Simulation summary

GGA-PBE predicts that a neutral N vacancy (site 5 of 6) in ZnAl6SiN8 [Pm] (32-atom cell) has a total spin magnetic moment of the cell of 1 μ_B and a max. atomic spin moment ms of 0.073 μ_B.

GGA-PBE gives a nitrogen atom occupying an oxygen lattice site (site 1 of 2) in Ga3AlO6 [R3] (x_N = 8.33%) a total spin magnetic moment of the cell of 1 μ_B and a max. atomic spin moment ms of 0.513 μ_B.

GGA-PBE predicts that N substituting for C (4-fold site) in HfC [P63mc] (1 in 16) (remark: doubtful: the moment doesn't fit the electron count, so bands are partly filled on this k-mesh) has a total spin magnetic moment of the cell of 0.667 μ_B and a max. atomic spin moment ms of 0.012 μ_B.

r²SCAN predicts that a neutral cadmium-site vacancy (site 2 of 3) in Cd3Be3S5Se [P3m1] (36 atoms/cell) (remark: doubtful: the moment doesn't fit the electron count, so bands are partly filled on this k-mesh) has a total spin magnetic moment of the cell of 0.956 μ_B and a max. atomic spin moment ms of 0.232 μ_B.

HSE predicts that an arsenic atom occupying a tellurium lattice site (next to 2 Bi and 4 Sb) in a sheet of BiSbTe3 (x_As = 8.33%) (remark: doubtful) has a total spin magnetic moment of the cell of 0.500 μ_B and a max. atomic spin moment ms of 0.088 μ_B.

GGA-PBE predicts that a nitrogen atom occupying an oxygen lattice site (next to 2 Zr) in Ba2ZrTiO6 [P4mm] (1 out of 24) has a total spin magnetic moment of the cell of 1 μ_B and a max. atomic spin moment ms of 0.540 μ_B.

revPBE+D3(BJ) gives a neutral indium-site vacancy (site 1 of 3) in InGaAs2 [P3m1] (48 atoms/cell) (remark: doubtful) a total spin magnetic moment of the cell of 1.08 μ_B.

r²SCAN predicts that Ta substituting for Hf in HfSiC2 [R3m] (1 in 7) has a total spin magnetic moment of the cell of 0.969 μ_B and a max. atomic spin moment ms of 0.106 μ_B.

PBEsol+D3 predicts that a zinc atom occupying an aluminum lattice site (site 2 of 4) in Al4Te2SeS [P3m1] (1 out of 16) (remark: doubtful: the moment doesn't fit the electron count, so bands are partly filled on this k-mesh) has a total spin magnetic moment of the cell of 0.552 μ_B and a max. atomic spin moment ms of 0.041 μ_B.

DFT-LDA gives a neutral Zn-on-Ti antisite in Zn2Ti3O8 [R-3m] (26-atom cell) a total spin magnetic moment of the cell of 1.965 μ_B and a max. atomic spin moment ms of 0.353 μ_B.

WC gives Bi substituting for Ge in GeSi3O8 [Immm] (1 in 4) (remark: doubtful) a total spin magnetic moment of the cell of 0.926 μ_B.

GGA-PBEsol gives a sulfur atom occupying a phosphorus lattice site in NaSnP [Cmc21] (at a (10-10) biaxial strain of +1% (ordered structure's axes), site fraction 1/8) (remark: doubtful) a total spin magnetic moment of the cell of 0.104 μ_B and a max. atomic spin moment ms of 0.011 μ_B.